In3Al4P2As5 (Cm), neutral vacant Al site (site 1 of 4), 42-atom supercell | DFT-r2SCAN (remark: doubtful: the moment doesn't fit the electron count, so bands are partly filled on this k-mesh) | net spin moment of the cell 0.730 μB | largest spin moment on one atom 0.171 μB
LiSc2BiO6 (R3), neutral Cu interstitial, 40-atom cell | PBEsol+U | net spin moment of the cell 1 μB | largest spin moment on one atom 0.624 μB